We ran GGA-PBE on a (001) slab of face-centered cubic platinum (9.9 Å film) and found that its electronic density of states near the Fermi level (within about 0.2 eV) is 1.789 states/eV per atom.